formula & space group & theory & result \\
\hline
Pd$_6$ScY & P4/mmm, No. 123 & r2SCAN & energy of formation -0.87 eV/atom \\
MnP$_4$O$_{12}$ & P2$_1$, No. 4 & r2SCAN+U & mean Bader basin volume (Mn) 6.5 Å³; mean Bader basin volume (P) 2.9 Å³; mean Bader basin volume (O) 16.0 Å³ \\
Li2MnP2O7 & P21/c & r2SCAN+U & effective density of valence states at 300 K 3.1e+20 per cm³; distance to the next valence band of its spin 0.00 eV; distance to the valence top of the other spin 1.49 eV \\
Zn$_3$AgK$_4$F$_{12}$ & Im-3m, No. 229 & r2SCAN & mean spins with what they induce (Ag) 1 μB \\